Calculated properties

Within r2SCAN, Cu3In3Se4Br4 [P-4] is found to have a volume of 27.8 Å³/atom. Within r²SCAN+rVV10, CuGaTe$_{2}$ [P$\bar{4}$2c] is found to have a volume of 26.9 Å³/atom.